Calculated properties

[r2SCAN on HSE06 geometries] c-BN, H interstitial adjacent to a C-on-B substitution, charge -1, spin 1/2, about Cs symmetry, nucleus: B with 4 N at 1.54 to 1.57 Å, 2.43 Å from the atom with the most spin, mean of 2 alike (remark: this charge is never the stable one): e²qQ/h for ¹¹B = -0.15 MHz, net unpaired spin inside the atomic Voronoi polyhedron = 0.021 electrons